{"formula": "triclinic Li4P2O7", "sg": "P-1", "xc": "HSE06", "high-frequency relative permittivity": 2.29, "real part of the refractive index": 1.51, "Δn": 0.018, "optical reflectivity at photon energies below Eg": 0.042, "clamped-ion polarisability [Å³ per formula unit]": 10.2}
{"formula": "monoclinic CaAl2SiO6", "sg": "C2", "xc": "r²SCAN", "remark": "signs depend on the cell's orientation", "electro-optic tensor element r52 [pm/V]": 0.02, "electro-optic tensor element r61 [pm/V]": -0.02}